First-principles data

GGA-PBEsol run on Ba2Mg4Sb3As (Cm) finished: average distance between Sb and its 4 nearest neighbours = 2.878 Å, average distance between As and its 4 nearest neighbours = 2.756 Å